Computed values

When Ir on the Zr site in monoclinic zirconium dioxide (P2_1/c) (q = -3) is calculated with r²SCAN, the Zr Bader charge (mean of 2 atoms, 3.1 Å from defect centre) is 2.58 e, the net Bader charge of one zirconium atom located 3.4 Å from the centre of the defect is 2.64 e, the net Bader charge of one zirconium atom located 3.5 Å from the centre of the defect is 2.65 e, the net Bader charge of one oxygen atom located 3.6 Å from the centre of the defect is -1.35 e, the net Bader charge of one oxygen atom located 3.7 Å from the centre of the defect is -1.36 e and the net Bader charge of one zirconium atom located 3.7 Å from the centre of the defect is 2.62 e.